Relaxed structures from a DFT study of Ru substituting for Al at the coincidence interface of NiAl(110) with O-terminated α-quartz SiO2(0001)

They can include metastable forms and reference structures, such as a clean host or a free molecule. Learned potentials proposed many of the starting structures, and made any amorphous part.

A periodic cell (Al91Ni92O96RuSi40), relaxed in r2SCAN with the first 54 atoms held:
320
Lattice="8.5906 0 0 0 20.2483 0 -0.2055 -1.1179 22.9978" pbc="T T T"
Al 0.323 1.729 0.011
Al 5.979 9.548 0.025
Al 0.394 13.598 -0.001
Ni 4.376 11.595 0.145
Ni 4.623 15.631 0.084
Ni 7.573 15.771 0.084
Al 6.074 5.73 0.183
Ni 1.766 19.882 0.2
Ni 4.412 19.917 0.238
Ni 7.407 20.069 0.189
Ni 7.306 3.6 0.286
Ni 2.131 4.267 0.263
Ni 1.568 7.398 0.301
Ni 7.726 11.599 0.334
Ni 4.506 3.777 0.377
Ni 7.671 7.635 0.387
Ni 3.167 9.546 0.438
Ni 1.755 11.624 0.533
O 2.204 10.683 20.132
Si 1.721 12.199 20.113
Si 6.151 -0.818 20.418
Si 1.805 7.101 20.401
Si 5.924 9.851 20.381
Si 6.051 14.707 20.443
Si 1.688 17.089 20.406
Si 5.831 4.633 20.533
Si 1.35 2.234 20.606
O 5.475 0.411 21.19
O 1.165 8.38 21.202
O 6.087 8.532 21.294
O 2.344 15.921 21.348
O 1.01 3.581 21.419
O 5.422 11.062 21.354
O 6.557 13.489 21.383
O 5.229 15.69 21.448
O 6.41 18.176 21.432
O 2.326 6.003 21.451
Al 2.36 9.73 21.535
O 0.728 17.831 21.503
O 6.87 3.853 21.569
O 1.46 12.817 21.64
O 1.416 0.973 21.668
O 4.889 5.296 21.715
Al -0.101 4.444 22.546
Al 3.287 5 22.596
Al 5.874 12.322 22.563
Al 5.809 16.915 22.613
Al 5.644 0.659 22.918
Al 0.334 8.46 22.94
Al 3.006 16.685 22.894
Al 0.069 16.781 22.876
Al 2.833 0.674 22.972
Al 2.891 12.56 22.989
Ni 1.487 14.754 22.977
Ni 4.698 13.746 1.817
Ni 4.66 17.802 1.838
Ni 7.371 17.83 1.766
Ni 7.425 13.752 1.92
Al 3.175 15.758 1.945
Ni 1.734 17.781 1.899
Ni 7.42 1.667 1.997
Al 0.362 3.676 2.025
Al 0.317 15.753 1.974
Al 6.059 15.776 1.985
Al 0.269 19.838 2.033
Al 6 19.881 2.05
Ni 1.721 1.577 2.051
Ni 4.563 1.626 2.062
Ni 4.493 5.69 2.068
Ni 7.552 5.672 2.072
Al 6.003 7.668 2.085
Al 3.193 7.754 2.065
Ni 7.477 9.677 2.057
Al 6.047 11.729 2.071
Ni 1.748 13.724 2.102
Al 3.121 19.831 2.112
Al 3.115 3.618 2.247
Al 5.999 3.686 2.199
Ni 1.762 5.719 2.186
Ni 4.715 9.733 2.196
Al 0.371 7.724 2.268
Ni 1.691 9.746 2.318
Al 0.275 11.743 2.325
Al 3.265 11.716 2.254
Al 0.263 17.802 3.909
Al 3.18 17.806 3.933
Al 6.028 13.786 4.046
Ni 1.74 15.793 3.95
Ni 4.621 15.812 3.998
Ni 7.447 15.784 4.029
Al 6.036 17.819 3.959
Ni 4.597 19.841 4.039
Ni 7.456 19.847 4.038
Ni 1.681 19.851 4.05
Al 0.279 1.634 4.064
Al 3.137 1.622 4.114
Al 6.031 1.637 4.085
Ni 7.495 3.66 4.098
Al 0.314 5.688 4.149
Al 6.029 5.676 4.11
Ni 4.607 7.695 4.095
Ni 7.435 7.69 4.114
Al 0.29 13.787 4.139
Al 3.201 13.786 4.081
Ni 1.681 3.658 4.17
Ni 4.584 3.655 4.161
Al 3.161 5.689 4.168
Ni 1.792 7.721 4.177
Al 0.277 9.741 4.22
Al 3.207 9.736 4.21
Al 6.062 9.731 4.167
Ni 4.665 11.748 4.215
Ni 1.762 11.756 4.242
Ni 7.411 11.781 4.242
Ni 1.71 17.87 5.874
Al 3.125 15.827 6.027
Ni 7.485 17.814 5.973
Ni 4.573 17.87 5.978
Al 3.131 19.891 6.043
Al 6.043 19.872 6.039
Ni 1.672 1.651 6.139
Ni 4.604 1.678 6.103
Ni 7.481 1.655 6.131
Ni 7.484 5.711 6.143
Al 6.025 7.713 6.145
Ni 4.581 13.826 6.089
Al 0.365 15.811 6.053
Al 6.021 15.793 6.106
Al 0.279 19.871 6.076
Al 0.301 3.695 6.196
Al 3.116 3.679 6.158
Al 6.065 3.675 6.157
Ni 1.713 5.739 6.192
Ni 4.602 5.667 6.162
Al 0.296 7.745 6.168
Al 3.195 7.728 6.17
Ni 1.724 9.768 6.218
Ni 4.642 9.755 6.223
Ni 7.446 9.762 6.184
Al 0.295 11.79 6.249
Al 3.19 11.778 6.215
Ni 1.767 13.781 6.2
Ni 7.461 13.828 6.206
Al 6.033 11.852 6.296
Al 6.029 17.837 7.94
Al 3.069 17.897 7.928
Ni 4.579 -0.373 7.984
Ni 4.444 15.914 8.026
Ni 7.623 15.873 8.037
Al 0.362 17.861 7.965
Ni 7.465 -0.372 8.102
Ni 1.692 -0.338 8.145
Al 6.041 1.615 8.091
Al 3.14 1.654 8.061
Ni 4.542 3.679 8.121
Al 6.089 5.697 8.113
Ni 1.768 7.753 8.146
Ni 7.431 7.773 8.147
Al 0.282 1.655 8.19
Ni 7.545 3.685 8.238
Al 3.149 5.708 8.168
Al 0.27 5.763 8.223
Ni 4.607 7.709 8.175
Al 3.175 9.732 8.181
Al 0.273 9.766 8.231
Al 6.058 9.777 8.198
Al 0.33 13.821 8.206
Al 3.308 13.786 8.239
Ni 1.714 3.702 8.287
Ni 4.562 11.707 8.264
Ni 1.773 11.81 8.276
Ni 7.475 11.831 8.339
Ru 5.94 13.904 8.344
Ni 1.813 15.77 8.305
Ni 4.546 17.843 9.729
Ni 6.034 15.885 9.802
Ni 7.433 17.921 9.781
Ni 4.574 1.683 9.926
Ni 1.81 1.657 10.012
Ni 1.723 5.705 10.04
Ni 4.687 5.75 9.97
Ni 4.626 9.69 10.039
Ni 1.72 17.918 9.975
Ni 5.915 -0.437 10.13
Ni 7.371 1.694 10.064
Al 5.98 3.664 10.055
Ni 0.291 7.698 10.081
Ni 1.757 9.697 10.051
Ni 1.809 13.736 10.122
Ni 7.537 13.929 10.116
Al 3.281 -0.377 10.157
Ni 7.415 5.642 10.16
Al 6.106 7.729 10.242
Ni 7.39 9.74 10.152
Al 0.128 -0.321 10.349
Al 0.328 11.817 10.348
Al 5.838 12.117 10.294
Al 0.275 16.025 10.255
Al 3.155 7.691 10.422
Al 3.16 11.634 10.366
Al 3.303 15.929 10.444
Al 3.241 3.736 10.478
Al 0.384 3.615 10.618
O 4.465 12.395 11.587
O 7.869 11.116 11.657
O 3.09 14.602 11.678
Al 5.961 17.591 11.655
O 0.055 15.296 11.876
Al 5.564 1.021 11.98
Al 0.966 7.929 12.245
Al 1.342 18.401 12.229
O 0.228 -0.428 12.287
O 0.645 4.136 12.338
O 3.643 4.133 12.261
Al 5.274 5.359 12.298
O 7.081 5.549 12.315
O 2.793 7.878 12.289
O 4.469 17.191 12.512
O 7.079 1.482 12.715
Si 3.877 13.54 12.652
O 7.135 17.295 12.902
O 2.707 19.142 12.995
O 4.421 1.68 13.107
Si 8.35 5.135 13.208
O 5.005 6.799 13.195
O 0.571 9.312 13.186
Si 8.239 10.61 13.172
Si 8.149 16.106 13.169
Si 8.228 0.63 13.41
Si 4 3.139 13.506
O 5.073 14.282 13.471
Si 3.934 18.285 13.548
Si 3.84 7.788 13.551
O 0.932 17.094 13.636
O 0.643 6.549 13.711
O 2.917 12.725 13.706
O 5.295 4.127 13.949
O 6.849 10.3 13.925
O 0.407 11.879 13.856
O 5.174 19.308 13.852
O 0.777 1.623 13.972
O 4.433 9.235 13.967
O 7.551 15.063 14.258
O 7.606 -0.232 14.648
O 7.787 4.559 14.627
O 2.913 3.058 14.69
Si 1.758 12.132 14.707
Si 6.07 14.554 14.738
O 2.989 7.169 14.78
Si 5.74 9.61 14.849
O 3.344 17.493 14.855
Si 6.124 -0.653 15.139
Si 1.769 17.255 15.103
Si 1.73 2.061 15.19
Si 6.303 4.364 15.239
Si 1.463 6.909 15.181
O 2.074 10.726 15.469
O 6.209 13.156 15.522
O 6.297 8.269 15.578
O 5.495 15.677 15.753
O 1.476 15.854 15.776
O 2.264 0.7 15.864
O 0.948 8.271 15.88
O 1.49 13.227 15.862
O 1.184 18.494 15.937
O 5.44 0.55 15.963
O 5.818 5.674 16.03
O 5.324 10.682 15.973
O 6.165 18.261 16.013
O 1.414 5.618 16.129
O 6.212 3.068 16.157
O 0.973 2.949 16.317
Si 1.564 9.633 16.566
Si 5.739 12.086 16.638
Si 6.061 7.133 16.698
Si 1.546 14.568 16.736
Si 1.747 -0.498 16.811
Si 5.8 16.894 16.781
Si 5.688 1.773 16.969
Si 1.248 4.33 17.105
O 2.853 9.231 17.443
O 4.419 12.58 17.418
O 0.392 10.237 17.503
O 7.404 7.021 17.602
O 4.786 7.476 17.617
O 2.931 14.694 17.558
O 7.133 16.606 17.644
O 0.526 0.012 17.721
O 4.286 2.141 17.687
O 6.958 11.907 17.66
O 0.247 14.618 17.696
O 4.487 17.092 17.714
O 3.03 19.295 17.659
O 6.818 1.362 18.022
O 2.599 4.178 18.016
O -0.093 4.606 17.979
Si 3.864 13.703 18.426
Si 3.882 8.525 18.453
Si 8.065 11.115 18.512
Si 8.185 15.819 18.563
Si 3.904 18.325 18.601
Si 8.089 0.704 18.746
Si 7.964 5.966 18.686
Si 3.621 3.143 18.759
O 0.834 16.72 19.083
O 4.818 9.6 19.204
O 5.128 14.389 19.152
O 5.209 19.069 19.156
O 0.36 12.258 19.255
O 0.655 6.569 19.427
O 0.218 1.927 19.515
O 4.859 3.88 19.505
O 3.061 7.679 19.569
O 7.329 10.198 19.623
O 2.91 13.114 19.565
O 6.751 5.648 19.702
O 7.602 -0.412 19.799
O 2.963 17.916 19.845
O 2.786 2.323 19.868
O 7.425 15.34 19.89

A periodic cell (Al91Ni92O96RuSi40), relaxed in r2SCAN with the first 54 atoms held:
320
Lattice="8.5906 0 0 0 20.2483 0 -0.2055 -1.1179 22.9978" pbc="T T T"
Al 0.323 1.729 0.011
Al 5.979 9.548 0.025
Al 0.394 13.598 -0.001
Ni 4.376 11.595 0.145
Ni 4.623 15.631 0.084
Ni 7.573 15.771 0.084
Al 6.074 5.73 0.183
Ni 1.766 19.882 0.2
Ni 4.412 19.917 0.238
Ni 7.407 20.069 0.189
Ni 7.306 3.6 0.286
Ni 2.131 4.267 0.263
Ni 1.568 7.398 0.301
Ni 7.726 11.599 0.334
Ni 4.506 3.777 0.377
Ni 7.671 7.635 0.387
Ni 3.167 9.546 0.438
Ni 1.755 11.624 0.533
O 2.204 10.683 20.132
Si 1.721 12.199 20.113
Si 6.151 -0.818 20.418
Si 1.805 7.101 20.401
Si 5.924 9.851 20.381
Si 6.051 14.707 20.443
Si 1.688 17.089 20.406
Si 5.831 4.633 20.533
Si 1.35 2.234 20.606
O 5.475 0.411 21.19
O 1.165 8.38 21.202
O 6.087 8.532 21.294
O 2.344 15.921 21.348
O 1.01 3.581 21.419
O 5.422 11.062 21.354
O 6.557 13.489 21.383
O 5.229 15.69 21.448
O 6.41 18.176 21.432
O 2.326 6.003 21.451
Al 2.36 9.73 21.535
O 0.728 17.831 21.503
O 6.87 3.853 21.569
O 1.46 12.817 21.64
O 1.416 0.973 21.668
O 4.889 5.296 21.715
Al -0.101 4.444 22.546
Al 3.287 5 22.596
Al 5.874 12.322 22.563
Al 5.809 16.915 22.613
Al 5.644 0.659 22.918
Al 0.334 8.46 22.94
Al 3.006 16.685 22.894
Al 0.069 16.781 22.876
Al 2.833 0.674 22.972
Al 2.891 12.56 22.989
Ni 1.487 14.754 22.977
Ni 4.706 13.734 1.799
Ni 4.658 17.788 1.841
Ni 7.373 17.815 1.767
Ni 7.429 13.736 1.919
Al 3.17 15.747 1.934
Ni 1.736 17.774 1.903
Ni 7.421 1.654 2.011
Al 0.362 3.657 2.037
Al 0.329 15.741 1.962
Al 6.059 15.763 1.966
Al 0.266 19.827 2.046
Ni 1.719 1.562 2.068
Ni 4.566 1.611 2.081
Ni 4.495 5.675 2.066
Ni 7.557 5.654 2.065
Al 3.198 7.737 2.057
Al 6.007 7.652 2.085
Ni 7.479 9.666 2.063
Al 6.043 11.71 2.065
Ni 1.748 13.711 2.086
Al 3.124 19.818 2.125
Al 6.001 19.867 2.064
Al 6 3.663 2.205
Ni 1.765 5.705 2.184
Ni 4.716 9.711 2.196
Al 3.268 11.691 2.248
Al 3.115 3.595 2.253
Al 0.372 7.705 2.268
Ni 1.698 9.726 2.321
Al 0.292 11.716 2.324
Ni 1.743 15.756 3.949
Al 0.265 17.777 3.913
Al 3.182 17.775 3.94
Al 3.217 13.756 4.04
Al 6.033 13.751 4.013
Ni 4.618 15.783 3.961
Ni 7.461 15.76 3.975
Al 6.037 17.798 3.957
Al 0.277 1.597 4.099
Al 3.138 1.586 4.143
Al 6.032 1.598 4.117
Ni 7.491 3.626 4.119
Al 0.316 5.648 4.145
Al 6.031 5.64 4.108
Ni 4.606 7.658 4.086
Ni 7.439 7.653 4.109
Al 0.299 13.749 4.111
Ni 1.683 19.811 4.077
Ni 4.596 19.807 4.074
Ni 7.456 19.82 4.069
Ni 1.679 3.611 4.184
Ni 4.59 3.615 4.172
Al 3.161 5.644 4.167
Ni 1.799 7.691 4.174
Al 0.289 9.705 4.22
Al 3.215 9.7 4.212
Al 6.061 9.69 4.166
Ni 4.644 11.71 4.229
Ni 7.41 11.743 4.205
Ni 1.806 11.72 4.264
Ni 1.714 17.803 5.879
Ni 4.634 13.806 6.024
Al 0.344 15.753 6.03
Al 3.123 15.752 6.031
Al 6.04 15.784 6.011
Ni 4.566 17.816 5.992
Ni 7.487 17.773 5.973
Ni 7.485 5.651 6.138
Al 6.024 7.645 6.134
Ni 1.783 13.727 6.109
Al 0.286 19.815 6.115
Al 3.131 19.834 6.082
Al 6.028 19.817 6.088
Ni 1.673 1.592 6.194
Ni 4.604 1.616 6.152
Ni 7.476 1.583 6.192
Al 0.294 3.627 6.222
Al 3.119 3.611 6.175
Al 6.067 3.602 6.183
Ni 4.606 5.599 6.155
Ni 1.713 5.662 6.182
Al 0.312 7.677 6.16
Al 3.197 7.661 6.159
Ni 1.758 9.716 6.223
Ni 4.625 9.688 6.225
Ni 7.461 9.686 6.177
Al 0.284 11.718 6.216
Al 6.042 11.742 6.233
Ni 7.438 13.752 6.153
Al 3.224 11.775 6.315
Ni 4.503 15.852 7.936
Al 0.332 17.763 7.947
Ni 7.54 15.75 7.997
Al 3.067 17.812 7.953
Al 6.014 17.777 7.971
Al 3.146 1.579 8.118
Ni 4.542 3.591 8.15
Al 6.081 5.611 8.112
Ni 7.439 7.65 8.123
Ni 1.794 7.674 8.134
Al 0.379 13.747 8.063
Ni 4.536 19.788 8.067
Ni 7.463 19.781 8.143
Al 6.038 1.52 8.175
Al 3.153 5.624 8.151
Al 0.281 5.677 8.231
Ni 4.595 7.637 8.162
Al 6.081 9.646 8.171
Al 0.278 9.656 8.215
Al 3.187 9.684 8.211
Ni 1.658 11.669 8.247
Al 5.843 13.802 8.232
Ni 1.709 19.843 8.202
Al 0.273 1.573 8.259
Ni 1.715 3.618 8.317
Ni 7.542 3.595 8.284
Ni 4.731 11.602 8.299
Ni 7.409 11.748 8.315
Ru 3.278 13.684 8.278
Ni 1.776 15.748 8.291
Ni 6.051 15.784 9.834
Ni 4.506 17.679 9.774
Ni 7.453 17.786 9.793
Ni 7.5 13.788 9.856
Ni 1.643 17.824 9.935
Ni 4.554 1.558 10.014
Ni 1.766 5.65 10.037
Ni 4.663 5.688 9.969
Ni 4.681 9.647 10.041
Ni 1.598 13.666 10.041
Ni 1.832 1.567 10.068
Al 5.962 3.591 10.086
Ni 7.392 5.59 10.146
Ni 0.325 7.644 10.059
Ni 7.421 9.595 10.11
Ni 1.733 9.742 10.064
Ni 7.366 1.624 10.179
Al 6.079 7.651 10.225
Al 3.277 11.797 10.236
Ni 5.897 19.681 10.174
Al 0.124 -0.422 10.337
Al 0.259 11.734 10.336
Al 3.418 15.501 10.268
Al 0.224 15.833 10.319
Al 3.131 7.676 10.411
Al 3.298 19.707 10.445
Al 3.241 3.655 10.497
Al 0.387 3.576 10.61
Al 6.051 11.748 10.595
O 4.587 12.353 11.628
O 7.62 11.316 11.729
Al 6 17.45 11.664
O 3.258 14.602 11.813
O 0.248 15.345 12.032
Al 5.524 0.836 12.116
Al 0.944 8.041 12.207
Al 1.37 18.36 12.173
O 0.328 -0.431 12.314
O 3.63 4.137 12.265
O 0.643 4.189 12.307
Al 5.27 5.395 12.288
O 7.077 5.607 12.301
O 2.775 7.979 12.284
O 2.932 19.195 12.517
O 7.116 1.424 12.6
Si 4.017 13.502 12.712
O 4.635 17.164 12.727
O 7.251 17.35 12.878
O 0.481 9.441 13.094
O 4.466 1.725 13.167
Si 8.356 5.196 13.178
O 4.979 6.846 13.164
Si 8.175 10.749 13.198
Si 8.25 16.177 13.246
Si 8.287 0.658 13.369
Si 4.039 18.436 13.436
Si 4.015 3.181 13.522
Si 3.836 7.855 13.535
O 5.253 14.203 13.519
O 0.64 6.615 13.689
O 1.012 17.253 13.684
O 5.25 19.54 13.712
O 0.458 11.977 13.81
O 3.037 12.694 13.763
O 0.795 1.702 13.921
O 5.3 4.192 13.944
O 4.455 9.291 13.966
O 6.854 10.427 14.046
O 7.636 15.194 14.386
O 7.656 -0.146 14.648
O 7.801 4.603 14.599
O 2.93 3.094 14.71
Si 1.801 12.185 14.704
O 2.987 7.237 14.768
Si 6.169 14.583 14.806
O 3.304 17.979 14.811
Si 5.722 9.679 14.897
Si 6.164 -0.572 15.09
Si 1.837 17.402 15.139
Si 1.728 2.104 15.174
Si 6.324 4.411 15.225
Si 1.462 6.956 15.159
O 2.037 10.771 15.482
O 6.286 8.33 15.606
O 6.34 13.206 15.626
O 1.76 15.923 15.691
O 2.213 0.702 15.813
O 1.53 13.31 15.835
O 5.483 15.692 15.779
O 6.135 18.267 15.835
O 0.929 8.315 15.854
O 5.467 0.569 15.981
O 5.849 5.717 16.028
O 5.275 10.746 16.012
O 6.228 3.095 16.123
O 1.423 5.66 16.103
O 1.151 18.487 16.099
O 0.974 2.986 16.306
Si 1.537 9.668 16.569
Si 6.055 7.176 16.709
Si 5.734 12.14 16.679
Si 1.578 14.667 16.689
Si 5.764 16.972 16.733
Si 1.708 -0.425 16.856
Si 5.675 1.828 16.961
Si 1.242 4.377 17.085
O 4.386 12.684 17.371
O 2.821 9.257 17.453
O 0.351 10.261 17.497
O 0.193 14.804 17.515
O 4.253 2.21 17.628
O 7.385 7.078 17.632
O 4.755 7.493 17.6
O 4.407 17.23 17.586
O 0.46 0.134 17.689
O 2.864 14.755 17.657
O 7.056 16.759 17.685
O 2.981 -0.797 17.759
O 6.886 11.906 17.764
O -0.115 4.651 17.933
O 2.576 4.227 18.022
O 6.754 1.44 18.075
Si 3.864 8.545 18.45
Si 3.837 13.745 18.446
Si 8.05 11.126 18.54
Si 8.141 15.905 18.52
Si 3.872 18.394 18.591
Si 3.6 3.177 18.744
Si 7.953 5.993 18.684
Si 8.038 0.765 18.763
O 0.804 16.753 19.09
O 4.826 9.606 19.192
O 0.37 12.283 19.237
O 5.106 14.421 19.162
O 5.209 19.066 19.156
O 0.655 6.567 19.427
O 0.18 1.963 19.547
O 4.846 3.887 19.506
O 3.057 7.692 19.569
O 2.933 13.092 19.587
O 6.746 5.646 19.696
O 7.352 10.193 19.661
O 7.59 -0.396 19.781
O 2.766 2.324 19.83
O 7.416 15.312 19.824
O 2.964 17.901 19.827

A periodic cell (Al91Ni92O96RuSi40), relaxed in r2SCAN with the first 54 atoms held:
320
Lattice="8.5906 0 0 0 20.2483 0 -0.2055 -1.1179 22.9978" pbc="T T T"
Al 0.323 1.729 0.011
Al 5.979 9.548 0.025
Al 0.394 13.598 -0.001
Ni 4.376 11.595 0.145
Ni 4.623 15.631 0.084
Ni 7.573 15.771 0.084
Al 6.074 5.73 0.183
Ni 1.766 19.882 0.2
Ni 4.412 19.917 0.238
Ni 7.407 20.069 0.189
Ni 7.306 3.6 0.286
Ni 2.131 4.267 0.263
Ni 1.568 7.398 0.301
Ni 7.726 11.599 0.334
Ni 4.506 3.777 0.377
Ni 7.671 7.635 0.387
Ni 3.167 9.546 0.438
Ni 1.755 11.624 0.533
O 2.204 10.683 20.132
Si 1.721 12.199 20.113
Si 6.151 -0.818 20.418
Si 1.805 7.101 20.401
Si 5.924 9.851 20.381
Si 6.051 14.707 20.443
Si 1.688 17.089 20.406
Si 5.831 4.633 20.533
Si 1.35 2.234 20.606
O 5.475 0.411 21.19
O 1.165 8.38 21.202
O 6.087 8.532 21.294
O 2.344 15.921 21.348
O 1.01 3.581 21.419
O 5.422 11.062 21.354
O 6.557 13.489 21.383
O 5.229 15.69 21.448
O 6.41 18.176 21.432
O 2.326 6.003 21.451
Al 2.36 9.73 21.535
O 0.728 17.831 21.503
O 6.87 3.853 21.569
O 1.46 12.817 21.64
O 1.416 0.973 21.668
O 4.889 5.296 21.715
Al -0.101 4.444 22.546
Al 3.287 5 22.596
Al 5.874 12.322 22.563
Al 5.809 16.915 22.613
Al 5.644 0.659 22.918
Al 0.334 8.46 22.94
Al 3.006 16.685 22.894
Al 0.069 16.781 22.876
Al 2.833 0.674 22.972
Al 2.891 12.56 22.989
Ni 1.487 14.754 22.977
Ni 4.692 13.732 1.836
Ni 4.66 17.793 1.834
Ni 7.373 17.814 1.772
Ni 7.417 13.742 1.903
Al 3.171 15.75 1.936
Ni 1.737 17.773 1.903
Ni 7.422 1.654 2.007
Al 0.362 3.66 2.034
Al 0.326 15.739 1.963
Al 6.055 15.763 1.971
Al 0.268 19.828 2.046
Ni 1.72 1.566 2.065
Ni 4.567 1.613 2.076
Ni 4.496 5.678 2.068
Ni 7.556 5.657 2.067
Al 3.196 7.743 2.06
Al 6.006 7.656 2.084
Ni 7.481 9.667 2.059
Al 6.051 11.715 2.079
Ni 1.759 13.711 2.092
Al 3.123 19.821 2.123
Al 6.003 19.868 2.062
Al 6.001 3.666 2.204
Ni 1.766 5.706 2.184
Ni 4.72 9.719 2.194
Al 3.117 3.599 2.252
Al 0.374 7.707 2.266
Ni 1.691 9.735 2.32
Al 0.28 11.727 2.323
Al 3.259 11.693 2.26
Ni 1.748 15.763 3.945
Al 0.267 17.776 3.911
Al 3.187 17.782 3.937
Al 6.036 13.753 4.044
Ni 4.613 15.777 3.965
Ni 7.455 15.763 3.99
Al 6.031 17.799 3.958
Al 0.279 1.601 4.094
Al 3.139 1.589 4.139
Al 6.037 1.602 4.112
Ni 7.492 3.63 4.113
Al 6.033 5.647 4.109
Al 0.317 5.653 4.144
Ni 4.609 7.665 4.085
Ni 7.444 7.665 4.109
Al 0.297 13.764 4.1
Al 3.201 13.75 4.082
Ni 1.684 19.811 4.08
Ni 4.598 19.821 4.064
Ni 7.459 19.815 4.071
Ni 1.683 3.62 4.177
Ni 4.591 3.621 4.171
Al 3.163 5.653 4.168
Ni 1.794 7.699 4.175
Al 0.286 9.714 4.225
Al 3.206 9.709 4.205
Al 6.071 9.702 4.164
Ni 4.665 11.722 4.219
Ni 1.738 11.727 4.277
Ni 7.448 11.753 4.261
Ni 1.713 17.802 5.877
Al 0.363 15.738 6.047
Al 3.136 15.77 6.018
Al 6.019 15.783 6.025
Ni 4.568 17.818 5.992
Ni 7.494 17.771 5.965
Ni 4.607 1.615 6.144
Ni 7.49 5.653 6.139
Al 6.038 7.653 6.13
Ni 1.749 13.735 6.146
Ni 4.598 13.761 6.126
Ni 7.464 13.796 6.128
Al 0.291 19.823 6.114
Al 3.131 19.834 6.081
Al 6.035 19.818 6.082
Ni 1.678 1.596 6.184
Ni 7.48 1.593 6.182
Al 0.3 3.631 6.213
Al 3.124 3.617 6.169
Al 6.066 3.61 6.178
Ni 4.609 5.617 6.159
Ni 1.712 5.669 6.181
Al 0.31 7.684 6.159
Al 3.19 7.668 6.159
Ni 1.726 9.73 6.227
Ni 4.632 9.672 6.199
Ni 7.48 9.714 6.182
Al 3.209 11.719 6.223
Al 6.043 11.748 6.254
Al 0.283 11.799 6.385
Al 0.355 17.792 7.943
Al 3.077 17.799 7.946
Ni 4.469 15.791 8.018
Ni 7.578 15.803 7.962
Al 6.038 17.768 7.956
Al 3.15 1.577 8.107
Ni 4.542 3.594 8.143
Al 3.155 5.632 8.146
Al 6.087 5.616 8.111
Ni 1.777 7.677 8.14
Ni 7.449 7.663 8.12
Al 5.968 13.849 8.142
Ni 4.547 19.781 8.055
Ni 7.468 19.797 8.14
Al 6.04 1.526 8.16
Al 0.285 1.577 8.243
Al 0.283 5.677 8.227
Ni 4.607 7.643 8.155
Al 0.284 9.704 8.213
Al 3.201 9.652 8.198
Al 6.057 9.665 8.154
Al 3.168 13.735 8.169
Ni 1.758 15.728 8.239
Ni 1.721 19.837 8.228
Ni 1.722 3.618 8.302
Ni 7.548 3.599 8.273
Ni 1.921 11.684 8.304
Ni 4.613 11.692 8.279
Ru 0.305 13.665 8.41
Ni 7.242 11.733 8.45
Ni 6.058 15.846 9.818
Ni 4.547 17.744 9.752
Ni 7.499 17.804 9.785
Ni 1.684 17.77 9.946
Ni 4.558 1.565 9.999
Ni 1.77 5.634 10.032
Ni 4.666 5.674 9.963
Ni 4.7 9.6 10.036
Ni 7.185 13.792 10.037
Ni 1.836 1.572 10.061
Al 5.967 3.584 10.075
Ni 7.402 5.567 10.146
Ni 0.316 7.614 10.068
Ni 7.438 9.558 10.083
Ni 1.715 9.676 10.06
Ni 7.381 1.629 10.154
Al 6.088 7.625 10.23
Ni 1.981 13.644 10.204
Ni 5.926 19.706 10.168
Al 0.135 -0.408 10.336
Al 0.319 11.755 10.27
Al 0.22 15.743 10.255
Al 3.149 7.644 10.418
Al 3.279 11.55 10.399
Al 3.322 15.813 10.358
Al 3.297 19.728 10.431
Al 3.247 3.65 10.496
Al 0.397 3.571 10.615
Al 6.041 11.608 10.667
O 3.2 14.486 11.635
Al 6.016 17.5 11.642
O 7.687 11.36 11.711
O 4.595 12.282 11.69
O 0.203 15.312 11.99
Al 5.54 0.873 12.084
Al 0.946 8.042 12.208
Al 1.373 18.343 12.163
O 0.33 -0.444 12.307
O 3.641 4.127 12.265
O 0.652 4.184 12.314
Al 5.269 5.382 12.285
O 7.077 5.587 12.298
O 2.774 7.945 12.288
O 2.921 19.189 12.527
O 7.127 1.428 12.608
Si 3.976 13.478 12.673
O 4.627 17.157 12.679
O 7.251 17.358 12.866
O 0.498 9.447 13.097
O 4.477 1.713 13.169
Si 8.357 5.188 13.18
O 4.987 6.832 13.167
Si 8.182 10.75 13.182
Si 8.227 16.16 13.205
Si 8.29 0.645 13.367
Si 4.034 18.417 13.426
Si 4.022 3.169 13.524
Si 3.834 7.829 13.539
O 5.152 14.273 13.476
O 0.632 6.611 13.692
O 2.979 12.721 13.735
O 1.008 17.209 13.659
O 5.245 19.505 13.722
O 0.802 1.684 13.923
O 5.303 4.18 13.949
O 0.424 11.974 13.853
O 4.438 9.27 13.974
O 6.827 10.406 13.973
O 7.586 15.174 14.33
O 7.653 -0.164 14.64
O 7.803 4.595 14.601
O 2.933 3.082 14.708
Si 1.781 12.181 14.715
O 2.989 7.205 14.771
Si 6.111 14.597 14.76
O 3.304 17.918 14.79
Si 5.725 9.664 14.873
Si 6.16 -0.581 15.089
Si 1.825 17.376 15.12
Si 1.731 2.095 15.175
Si 6.326 4.407 15.228
Si 1.46 6.945 15.159
O 2.053 10.766 15.476
O 6.304 8.326 15.59
O 6.266 13.201 15.551
O 1.73 15.906 15.694
O 2.22 0.696 15.817
O 0.939 8.312 15.848
O 5.465 15.701 15.76
O 1.532 13.294 15.858
O 6.138 18.269 15.857
O 5.469 0.572 15.969
O 5.851 5.718 16.024
O 5.295 10.734 15.993
O 6.229 3.097 16.134
O 1.412 5.653 16.108
O 1.151 18.483 16.065
O 0.974 2.977 16.304
Si 1.546 9.664 16.564
Si 5.733 12.138 16.649
Si 6.065 7.177 16.7
Si 1.58 14.655 16.703
Si 5.764 16.964 16.734
Si 1.709 -0.441 16.845
Si 5.679 1.822 16.96
Si 1.24 4.367 17.087
O 4.396 12.663 17.377
O 2.827 9.255 17.451
O 0.36 10.262 17.488
O 0.204 14.782 17.541
O 4.259 2.198 17.635
O 7.393 7.072 17.626
O 4.767 7.503 17.592
O 2.884 14.75 17.646
O 4.415 17.21 17.602
O 2.984 -0.824 17.741
O 0.466 0.109 17.689
O 6.922 11.935 17.703
O 7.062 16.731 17.67
O -0.113 4.641 17.942
O 2.579 4.217 18.018
O 6.763 1.425 18.066
Si 3.867 8.542 18.448
Si 3.846 13.734 18.444
Si 8.052 11.137 18.518
Si 8.145 15.896 18.525
Si 3.875 18.384 18.593
Si 3.603 3.171 18.745
Si 7.954 5.988 18.683
Si 8.046 0.754 18.759
O 0.806 16.753 19.087
O 4.819 9.604 19.2
O 0.371 12.283 19.234
O 5.114 14.413 19.158
O 5.209 19.066 19.155
O 0.653 6.566 19.43
O 0.188 1.955 19.539
O 4.848 3.885 19.506
O 3.055 7.683 19.56
O 7.333 10.211 19.632
O 2.931 13.093 19.582
O 6.744 5.647 19.694
O 7.592 -0.401 19.783
O 2.769 2.323 19.835
O 7.417 15.319 19.833
O 2.964 17.903 19.83
